Simulation summary

Within r2SCAN+rVV10, K2Y2ZrSe6 (#12) is found to have a principal component of the electric field gradient at the zirconium site of 0.75 ×10²¹ V/m², an EFG asymmetry (Zr) of 0.98, an absolute value of the nuclear quadrupole coupling constant of zirconium of 3.19 MHz and a highest NQR transition frequency for Zr of 0.848 MHz.
Within r2SCAN+rVV10, RbTlS (#62) is found to have a principal component of the electric field gradient at the rubidium site of 5.98 ×10²¹ V/m², an EFG asymmetry (Rb) of 0.54, an absolute value of the nuclear quadrupole coupling constant of rubidium of 19.3 MHz, a highest NQR transition frequency for Rb of 10.1 MHz, a principal component of the electric field gradient at the thallium site of -15.9 ×10²¹ V/m² and an EFG asymmetry (Tl) of 0.26.